Computed values

* indium gallium aluminum arsenide In₂Ga₃AlAs₆ (P3m1, #156): PBE volume 25.7 Å³ per atom
* LaGa₆ intermetallic (Pm3̄m, #221): r²SCAN lowest optical-branch frequency at the BZ center (negative for an imaginary mode) -64.11 1/cm